Formula  Symmetry  Method  Remark  Formation energy [eV/atom]  measured
Cd₂SnSiAs₄  I4̄2m  DFT (LDA)  -  -0.04  -
Zr₂Ru₃In  P4/mmm  DFT-HSE06  -  -0.69  -
Pb3SnTe4  R-3m  MACE-MPA-0 (machine-learned potential)  -  -0.40  -
cubic dizirconium carbide  -  rMS-RPBEl  -  -0.73  -
BeZnTeSe  Cc  DFT-PBEsol  -  -0.53  -
PtAuAg₂  R3m  AM05  doubtful: it includes the strain energy of another functional's geometry  -0.02  -
WMn₂Ga  Fm3̄m  MACE-MPA-0 (machine-learned potential)  -  -0.13  -
YLiSSe  Cmm2  r2SCAN+SOC  -  -2.02  -
Ta₂VCo₂Ni  C2/m  DFT-PBEsol  -  -0.29  -
AgIrS₂  R3̄m  optB88-vdW  -  -0.46  -
AuCu₅Sn₂  Amm2  vdW-DF-cx  doubtful: it includes the strain energy of another functional's geometry  0.01  -
niobium digermanide (NbGe₂)  Fddd  DFT-HSE06  -  -0.37  NbGe2 (hexagonal, P6222): formation enthalpy = -87.1 kJ/mol (298 K, derived from disproportionation temperature and thermodynamic data)
ZrTaSi  Fmmm  DFT-PBEsol  -  -0.73  -
ordered Sr₀.₇₅Ca₀.₂₅H₂  I4/mmm  DFT (LDA)  -  -0.76  -
LaY₄Si₂O₁₂  C2/m  WC  doubtful: it includes the strain energy of another functional's geometry  -3.36  -
Mo₂AlC MAX phase  -  PET-OMat-S (machine-learned potential)  -  -0.20  -